DFT results

| crystal | space group | method | remark | result | measured |
|---|---|---|---|---|---|
| RbCu3S2 | C2/m | HSE06 | - | theoretical VBM–CBM gap 1.58 eV | - |
| Pd3Mg2Li4Si3 | No. 156 | r²SCAN | - | V/N 13.8 Å³/atom | - |
| HgYRbS3 | No. 11 | r²SCAN+rVV10 | - | mass density 4.68 g/cc; cohesive energy of the solid 3.99 eV per atom | - |
| Al3RbTe5 | No. 8 | r²SCAN+rVV10 | - | E_f -0.70 eV per atom | - |
| AsPSe3 | No. 160 | r²SCAN+rVV10 | - | magnetic moment 0.00 μB/atom | - |
| ScTi2Os3 | P4/mmm | r²SCAN | - | r2SCAN resistivity of a square wire of width 8 nm at room temperature 15.6 uOhm cm | - |
| Ti2B2S | No. 194 | r²SCAN+rVV10 | - | magnetic moment 0.00 μB/atom | - |
| TeIBr | No. 11 | optB86b-vdW | - | V/N 34.9 Å³/atom | - |
| La3Ge3I2 | No. 12 | r²SCAN+rVV10 | - | maximum Drude plasma frequency 2.65 eV; plasma frequency anisotropy ωp,max/ωp,mid 2.1 | - |
| Mn2KSbSe | No. 63 | HSE06 | - | theoretical VBM–CBM gap 1.96 eV | - |
| tetragonal GeO2 | - | r²SCAN | without LO-TO splitting | highest phonon wavenumber at q = 0 (without LO–TO splitting) 843 1/cm | highest zone-centre phonon 870 cm⁻¹ (rutile, single crystal, B2g, Raman) |
| PdK2S2 | No. 71 | HSE06 | - | theoretical minimum vertical gap between the valence and conduction bands 2.82 eV | - |
| HfCuNaSe3 | No. 63 | r²SCAN | - | magnetic moment 0.00 μB/atom | - |
| Mn2FeMoO6 | P1 | r²SCAN+U | - | theoretical minimum vertical gap between the valence and conduction bands 0.95 eV | - |
| 2H-InCuO2 | - | r²SCAN, quasi-harmonic to first order | - | average linear CTE at room temperature (r2SCAN) 4.2 ×10⁻⁶ K⁻¹; r²SCAN mean coefficient of linear thermal expansion (CLTE) between 300 and 1000 K 5.5 ×10⁻⁶ K⁻¹; r2SCAN Grüneisen parameter γ at room temperature 0.68; αa (300 K, r2SCAN) 5.1 ×10⁻⁶ K⁻¹; r2SCAN lattice thermal expansion coefficient (1/b)(db/dT) at room temperature 5.1 ×10⁻⁶ K⁻¹; c-axis CTE at room temperature (r2SCAN) 2.4 ×10⁻⁶ K⁻¹ | - |
| AsI3 | P63/mmc | HSE06 | - | theoretical VBM–CBM gap 2.02 eV | AsI3 (R-3): band gap 2.08 eV (293 K, indirect, optical absorption) |
| Au3K2BH4 | No. 143 | r²SCAN+rVV10 | - | photon-energy span of the optically clear window above the lowest-lying plasmon mode 0.00 eV; width of the spectral range with hyperbolic behavior 1.85 eV; C* 1; L* value 72; red–green coordinate a* 0.00; CIELAB yellow-blue coordinate b* 1 | - |
| CuLaBaS3 | No. 11 | r²SCAN | without LO-TO splitting | highest phonon wavenumber at q = 0 (without LO–TO splitting) 296 1/cm | - |
| PaY2NH4 | No. 160 | r²SCAN | - | mass density 7.15 g/cc; energy relative to competing phases 85 meV atom⁻¹; cohesive energy of the solid 4.55 eV per atom; total DOS at the Fermi energy 0.37 per eV per atom | - |
| ZnAuLi | No. 156 | r²SCAN, from the optical spectrum | - | free-carrier plasma energy 7.04 eV | - |
| zircon ThGeO4 | - | HSE06 | - | theoretical minimum vertical gap between the valence and conduction bands 6.01 eV; mass density 7.14 g/cc; energy relative to competing phases -33 meV atom⁻¹ | density 7.08 g/cm³ (zircon (β), directly measured density) |
| Tl3Au3P2 | No. 166 | r²SCAN+rVV10 | - | mass density 10.67 g/cc; cohesive energy of the solid 3.22 eV per atom; total DOS at the Fermi energy 0.08 per eV per atom | - |
| LuPdCd | P-62m | PBE | - | V/N 21.2 Å³/atom | - |
| Li2NaP2 | No. 139 | PBEsol with the coupling to phonons | - | electronic specific heat coefficient γ 4.11 mJ/(mol K²) | - |